Computed values

Crystal; Space group; Case; Theory; Electron affinity [eV]
MgCu2Se2(11-20); #166; 15.7-Å-thick slab; optB86b-vdW; 4.6
Ba2GaSe(001); #63; 4.5-Å-thick slab; r2SCAN meta-GGA; 1.7